Simulation summary

TaMoSe4, ultrathin sheet; r2SCAN meta-GGA (remark: doubtful); electronic DOS in a window of about ±0.4 eV centered on the Fermi energy 0.453 states/eV per atom